Simulation summary

α-TiPt, -2% (001) biaxial strain / DFT (PBEsol) / mean density of states in a window of roughly ±0.2 eV centred on EF 0.928 states/eV per atom / mean Fermi velocity ⟨vF⟩ 3.624 10⁵ m/s / total energy per atom referenced to zero strain 16.29 meV/atom / mean biaxial stress (tension positive) -9.019 GPa
ilmenite CdSnO3, +2.4% (10-10) biaxial strain / PET-MAD-S 1.6 (machine-learned potential) / average volume per atom 13.4 Å^3/atom